DFT results

| Crystal | Space group | System | Theory | Remark | Result |
|---|---|---|---|---|---|
| Mg5RhAg | #123 | - | HSE06 | - | density of states within about 0.2 eV of the Fermi level 0.335 states/eV per atom; shear modulus (Hill average) 21.81 GPa; Young's modulus (Hill average) 58.05 GPa; elastic constant C11 97.92 GPa; elastic constant C12 29.71 GPa; elastic constant C13 46.78 GPa |
| Ta2SiGe | Pmmm | - | r2SCAN | - | density of states within about 0.2 eV of the Fermi level 0.397 states/eV per atom; mean Fermi velocity 8.520 10⁵ m/s |
| Cu4In3Sn3 | #156 | - | r2SCAN | doubtful | density of states within about 0.2 eV of the Fermi level 0.293 states/eV per atom |
| CrPt4Ni3 | #139 | - | HSE06 | - | density of states within about 0.2 eV of the Fermi level 0.394 states/eV per atom; spin polarisation near the Fermi level -43.55 %; largest spin moment on one atom 3.005 μB |
| β-USi2 | - | +2% biaxial strain parallel to (10-10) | PBEsol+SOC | - | density of states within about 0.2 eV of the Fermi level 1.832 states/eV per atom; largest spin moment on one atom 0.970 μB; largest orbital moment on one atom, in size 1.416 μB |
| BaIr2Ga5 | #71 | +4.5% [001]/[100] shear strain | r2SCAN | - | density of states within about 0.2 eV of the Fermi level 0.395 states/eV per atom; energy relative to the unstrained cell 3.371 meV/atom; shear stress 1.177 GPa |
| TiCo4Cu | F-43m | - | PBEsol+SOC | - | density of states within about 0.2 eV of the Fermi level 1.339 states/eV per atom; largest spin moment on one atom 1.262 μB; largest orbital moment on one atom, in size 0.074 μB |
| Ir5Pt3Ni2 | #8 | ordered Cm structure with 52% unlike-atom pairs | r2SCAN | - | density of states within about 0.2 eV of the Fermi level 1.069 states/eV per atom; spin polarisation near the Fermi level -10.00 %; largest spin moment on one atom 0.948 μB |
| B2 RuGa | Pm-3m | - | LDA | - | density of states within about 0.2 eV of the Fermi level 0.894 states/eV per atom; mean Fermi velocity 4.862 10⁵ m/s |
| ScMnFe2C | P4/mmm | - | OFR2 | - | density of states within about 0.2 eV of the Fermi level 0.750 states/eV per atom; spin polarisation near the Fermi level -76.41 %; largest spin moment on one atom 1.851 μB |
| WRu8 | #139 | - | BEEF-vdW | - | density of states within about 0.2 eV of the Fermi level 1.206 states/eV per atom |
| Nb5Se4 | #87 | +1.5% uniaxial strain parallel to [100] | HSE06 | - | density of states within about 0.2 eV of the Fermi level 0.389 states/eV per atom |